Computed values

Within TASK, interstitial O atom in the vicinity of the a-SiO2/a-InGaZnO4 interface (on the a-InGaZnO4 side, 1.1 Å from interface 2, bonds: 3 In at charge +2, 1 Ga and 2 Zn at charge -2) (remark: one site in one model; the glass itself may hold the carrier; the defect moves or rebonds away from this site; the same calculation in HSE06 missed its lab check) is found to have an E_t − E_v (+1/0), a-InGaZnO4 of 0.29 eV.
a near-interface O vacancy with 2 N substituted for 2 O beside it, for amorphous Al2O3 on amorphous InGaZnO4 (0.7 Å deep in a-InGaZnO4, measured from interface 2) was studied in hybrid DFT (HSE06) (remark: one site in one model; one charge is only metastable; the glass itself may hold the carrier; includes a wider rearrangement of the stack; an unsure charge correction; this method missed its lab check), where its E_t − E_v (+3/+2), a-InGaZnO4 equals 2.63 eV.